DFT results

| Compound | Symmetry | System | Method | Remark | Result |
|---|---|---|---|---|---|
| Fe3InGe2 (iron indium germanide) | #191 | (10-10)-oriented surface | r2SCAN | - | surface energy 1.39 J/m2 |
| PbZrO3 | Pbam | Fe on Zr's site | r2SCAN, against HSE06's band edges | - | defect's donor level, below the conduction-band bottom 3.18 eV; defect's acceptor level, above the valence-band top 0.84 eV; defect's deepest level, from the nearer band edge 1.06 eV; peak of the defect's emission 1.92 eV; defect's classical barrier to capture 1.05 eV |
| CdGaSbTe | #160 | start: HSE06 | GW (G₀W₀@HSE06) | - | calculated band gap 0.80 eV |
| Na2Sn2Se3 | C2/c | - | r2SCAN+rVV10 | - | density 4.48 g/cm³; cohesive energy 3.27 eV/atom |
| HfZrS6 (hafnium zirconium sulfide) | #6 | - | HSE06+D3 | - | calculated band gap 1.86 eV |
| Mg8NbPd40Sb7 | I4/mmm | (001) surface | r2SCAN | - | surface energy 1.47 J/m2 |
| BaGe4O9 | P321 | Cu on Ge's site | r2SCAN, against HSE06's band edges | - | defect's donor level, below the conduction-band bottom 4.16 eV; defect's acceptor level, above the valence-band top 1.70 eV; defect's deepest level, from the nearer band edge 1.70 eV |
| monoclinic ZnMoO4 | - | - | G₀W₀@r2SCAN | - | calculated excess of the least direct gap over the band gap by G0W0, before the exciton 0.03 eV |
| Li-Ni-Bi compound LiNiBi2 | #164 | - | r2SCAN | - | bulk modulus 43 GPa |
| Fe-Co-Ga compound FeCo3Ga4 | #123 | - | r2SCAN | - | energy of formation -0.14 eV/atom |
| Bi2Al4O9 (bismuth aluminum oxide) | #55 | - | r2SCAN | - | depth of the self-trapped hole's level 1.73 eV; hole self-trapping energy 0.549 eV |
| Hf3ZrN3 (hafnium zirconium nitride) | #217 | - | r2SCAN | - | shear modulus 114 GPa; Young's modulus 292 GPa |
| ScPd5Ge (scandium palladium germanide) | #123 | - | r2SCAN | - | energy of formation -0.76 eV/atom |
| HgCN5H2 | #14 | - | r2SCAN+rVV10 | - | density 4.47 g/cm³; energy above competing phases 256 meV/atom; cohesive energy 4.01 eV/atom |
| L10 MnPd | #123 | (110)-oriented surface | r2SCAN | - | surface energy 1.76 J/m2 |
| Ce-Co-Zn compound CeCo2Zn | #194 | - | r2SCAN | - | volume 15.8 Å³/atom |
| Sc-Rh-Ga compound Sc3Rh2Ga9 | #71 | (001)-oriented surface | r2SCAN | - | work function 3.97 eV |
| Mn4FeSi3 (manganese iron silicide) | #162 | - | r2SCAN | - | calculated band gap 0.00 eV |
| Ti2N2F | I4/mmm | (001) surface | r2SCAN | - | surface energy 0.95 J/m2 |
| Cu2HgSiS4 | Pmn21 | - | the study of doping limits (r2SCAN, against HSE06's band edges) | - | n-type doping limit below the conduction-band bottom 0.68 eV; p-type doping limit above the valence-band top 0.18 eV |
| CuAu2AsSe4 | #82 | - | r2SCAN+rVV10 | - | density 7.43 g/cm³; energy above competing phases 142 meV/atom; cohesive energy 3.17 eV/atom; states at Fermi level 0.25 per eV per atom |
| AgZn2GaSe4 (silver zinc gallium selenide) | #121 | - | G₀W₀@r2SCAN (with r2SCAN's spin-orbit coupling added) | - | calculated least direct gap by G0W0 with spin-orbit coupling 1.91 eV; calculated excess of the least direct gap over the band gap by G0W0 with spin-orbit coupling 0.00 eV |
| NiRhAs | P4/nmm | (111) surface | PET-MAD | - | adsorption energy of whole N2 by a learned potential, which relaxed the structures -0.31 eV |
| NaZn2GaTe4 (sodium zinc gallium telluride) | #121 | - | HSE06 | - | calculated band gap 1.98 eV |
| ZnPtO3 (zinc platinum oxide) | #148 | - | r2SCAN | - | density 9.44 g/cm³; energy above competing phases 40 meV/atom; cohesive energy 4.15 eV/atom |
| SrSmAl3O7 | Cmm2 | - | HSE06 | 4f levels left out | calculated least direct gap 6.20 eV |
| ThAl12 | I4/mmm | (301) surface | r2SCAN | - | surface energy 1.06 J/m2 |
| Cu12Sb3AsS16 | #38 | - | HSE06 | - | calculated band gap with spin-orbit coupling 0.90 eV; density 4.59 g/cm³; energy above competing phases 3 meV/atom |
| AgSbS | #62 | - | r2SCAN+rVV10 | - | density 5.45 g/cm³; energy above competing phases 72 meV/atom; cohesive energy 3.12 eV/atom |
| La-Ni-Pt compound LaNi4Pt | #65 | - | r2SCAN+rVV10 | - | volume 14.7 Å³/atom |
| Sc-Cu-Al compound ScCu4Al | #65 | (221)-oriented surface | r2SCAN | - | surface energy 1.70 J/m2 |
| Hf-Nb-Ni compound HfNbNi6 | #25 | - | r2SCAN | - | bulk modulus 213 GPa |